First-principles data

SrUO4 (space group R-3m), temperature: 300, mass of: U, mass: 87.6 by Boltzmann equation in r2SCAN, with U's mass set to 87.6 => r2SCAN Boltzmann-transport lattice thermal conductivity κ_lat at 300 K, averaged over x, y and z, with the mass of one element artificially changed 9.38 W/(m·K), lattice thermal conductivity along the most conductive direction at 300 K (BTE, r2SCAN, atomic mass of one element changed) 10.69 W/(m·K), r2SCAN BTE phonon thermal conductivity κ_ph in the direction of poorest heat conduction at 300 K, with one element assigned a different mass 8.73 W/(m·K), κ_lat anisotropy ratio (max/min) at 300 K from the r2SCAN phonon BTE with mass substitution on a single element 1.23, κ_lat (avg., isotopically pure, 300 K, r2SCAN-BTE, mass of one element modified) 9.41 W/(m·K), mean fractional linewidth ⟨Γ/ω⟩ at T = 300 K from the phonon BTE (r2SCAN, one element assigned a different mass) 1.83 %
Cd4Se3S (space group Pmn2_1) by HSE06 => computed E_g^dir 1.68 eV
NaNO2 (space group Imm2) by r²SCAN => ε_∞ 2.19, min. optical phonon freq. (Γ point) 138 1/cm, highest Γ-point phonon frequency including LO–TO splitting 1385 1/cm, average polar-mode frequency ⟨ω⟩ 198 1/cm
Ni4TiGeO8 (space group R3m) by r2SCAN+U => maximum local moment m_max 1.65 Bohr magnetons, μ_0M 0.00 T, FM stabilisation energy against the most favourable competing order -21.6 meV per magnetic atom
CoScTe (space group F-43m), temperature: 300 by HSE06 => κ_L,c (300 K, BTE, HSE06) 16.81 W/(m·K)
Hg3GeO4 (space group P1) by DD-r2SCANH with spin-orbit coupling => computed bandgap 3.33 eV
chalcopyrite BeSnAs2 (space group I-42d), (100) surface plane by r²SCAN => γ_surf 0.85 J/m^2
Os3Ge7 (space group Im-3m), (321) surface plane by r²SCAN => γ_surf 1.35 J/m^2
Ba2SiTe4 (space group P2_1) by HSE06 => computed bandgap 1.94 eV
K2TiSi3O9 (space group R3) by r²SCAN => formation energy from the elements -2.96 eV per atom [measured: K2TiSi3O9 (wadeite, P63/m): formation enthalpy -4395.1 kJ/mol (298 K, drop-solution calorimetry)]
CoPtO2 (space group R-3m) by r²SCAN => median-to-maximum ratio of the plasma frequencies along the three principal axes 1, solar-weighted absorptance of a planar surface 48 %, visible light transmittance of a film 10 nm thick 29 %, plasmonic figure of merit −ε′/ε″ at 633 nm 0.00, R(633 nm) 44 %, absolute reflectance anisotropy between polarizations at 633 nm 13 points
Er6BeS5 (space group C2/m), (010) surface plane by r²SCAN => electron work function 2.62 eV
PuPdSi3 (space group I4mm) by r²SCAN (remark: the magnetic order is undecided) => maximum local moment m_max 5.04 Bohr magnetons, μ_0M 0.70 T, modulus of the electron spin polarization P(E_F) 69 %, FM stabilisation energy against the most favourable competing order 2 meV per magnetic atom
Ca6GeO8 (space group Fm-3m) by r²SCAN => volume 13.8 Å3/atom
HfBeSi (space group P6_3/mmc) by the bands' velocities (r2SCAN, with PBEsol's spin-orbit correction) => bare plasma frequency from the r2SCAN functional, after any correction for spin-orbit effects 2.02 eV
Zr5In3 (space group P63/mcm) by r²SCAN => crystal density 7.21 g/cm3, energy relative to competing phases 41 meV per atom, cohesion energy 4.78 eV per atom, DOS at E_F 1.04 per eV per atom